{"formula": "Y₄Lu₄C₃N", "sg": "No. 12", "xc": "PET-MAD-S 1.6 (machine-learned potential)", "cell volume per atom [A^3/atom]": 21.7}
{"formula": "Hf₂IrSi₂", "sg": "No. 127", "case": "(100) surface plane, 6.2 Å thick film", "xc": "optPBE-vdW", "density of states N(E) averaged over approximately EF ± 0.2 eV [states/eV per atom]": 0.644}
{"formula": "MoNi₈", "sg": "No. 139", "case": "(100) surface plane, 7.4 Å thick film", "xc": "PBEsol", "vacuum work function [eV]": 4.90}
{"formula": "Au₉Sn", "sg": "No. 12", "case": "(010) surface plane, 6.2 Å thick film", "xc": "PBEsol", "vacuum work function [eV]": 5.02}
{"formula": "ordered Cs₀.₂Rb₀.₈F", "sg": "No. 12", "xc": "HSE06", "calculated band-gap energy [eV]": 7.39}
{"formula": "Zn2ZrGe2", "sg": "Cmcm", "case": "(100) surface, 7.6 Å film", "xc": "PBEsol", "density of states N(E) averaged over approximately EF ± 0.2 eV [states/eV per atom]": 0.466}
{"formula": "Pd₈AuIn₂", "sg": "No. 12", "case": "(001) surface plane, 12.1 Å thick film", "xc": "PET-MAD-S 1.6 (machine-learned potential)", "surface formation energy [J/m^2]": 1.49}
{"formula": "zinc-blende GaSb", "sg": "F-43m", "case": "Te substituting for Ga, 1 in 16", "xc": "r2SCAN", "remark": "doubtful", "ΔE_sub [eV]": 2.56}
{"formula": "SnZrO₃", "sg": "No. 148", "case": "neutral Va_O, simulation box of 40 atoms", "xc": "r2SCAN+rVV10", "average outward breathing displacement of the defect's nearest neighbours [Å]": -0.039, "maximum host-atom displacement [Å]": 0.293}
{"formula": "ZrGeO4", "sg": "P4/nbm", "xc": "LDA", "remark": "doubtful: it includes the strain energy of another functional's geometry", "ΔHf [eV per atom]": -2.93}
{"formula": "ScZrFeSiGe", "sg": "No. 8", "xc": "r2SCAN+rVV10", "cell volume per atom [A^3/atom]": 16.2}
{"formula": "cubic HgF₂", "case": "(110) surface plane, 15.7 Å thick film", "xc": "BEEF-vdW", "CBM depth below vacuum [eV]": 6.42}